Computed values

| Formula | Space group | Case | Method | Ionization potential [eV] |
|---|---|---|---|---|
| Sn3Si2CGe4 | Imm2 | (100) surface, 4.0 Å film | PBE+D3(BJ) | 4.51 |